At the PBEsol level, a rutile TiO$_2$ supercell (8 formula units) with 1 Si substituting for Ti (stress-free, space group C2/m, the ideal rutile cell's axes a ≤ b) (remark: the same calculation in r2SCAN+rVV10 missed its lab check; undoped rutile TiO2 comes out much too soft) shows an ω$_{soft}$ (E ∥ a) of 79 cm⁻¹, a polar soft-mode frequency ω$_{SM}$ along b of 79 cm⁻¹, a soft phonon frequency for polarization along c of 114 cm⁻¹, an a-axis soft-mode contribution normalized to the a-axis ionic dielectric constant of 0.13, a ratio of the soft-mode dielectric strength to the ionic permittivity along b of 0.13 and a fraction of the c-axis ionic permittivity due to the soft mode of 0.47.
At the r2SCAN ΔSCF level, an As atom occupying a N lattice site next to H at an interstitial site in wurtzite gallium mononitride (charge -1, atom: Ga with 1 H at 1.61 Å, 3 N at 1.99 to 2.00 Å and 1 As at 2.30 Å, 1.6 Å from the defect) (remark: such values missed their lab check, which had only other elements) shows a change in gallium 2p binding energy from its perfect-crystal value of -1.10 eV, a Ga 2p BE shift due to initial-state effects, relative to the perfect lattice of -0.81 eV and a ΔE$_B$(Ga 2p) due to final-state effects (vs. the pristine host) of -0.29 eV.
At the PBE0-D3(BJ)//ωB97X-D3(BJ) level, the gas-phase silylation RuCp2 + SiH4 → Ru(SiH3)Cp + CpH (remark: not checked against measurements) shows a molar reaction enthalpy Δ$_r$H at T = 298 K of 322.3 kJ/mol.
At the r2SCAN+rVV10 level, a surface Ti atom (bonded to 8 Si, and to 5 C of the adsorbate; 0.5 Å above the adsorbate-free surface's top heavy atom) beside intact adsorbed CoCp2 on bare TiSi$_2$ (001) substrate (C54 phase) (coverage 0.64 per nm²) (remark: the thin slab distorts; the surface is metastable, as it has a lower form; partly dissociated, with a bond stretched by over 18%) shows a d$_{min}$(Ti–Si) of 2.74 Å, a Ti-Si bond length (max) of 3.07 Å, a distance from Ti to the nearest C atom of the adsorbate of 2.33 Å and a maximum bond length r$_{max}$(Ti–C_ads) of 2.46 Å.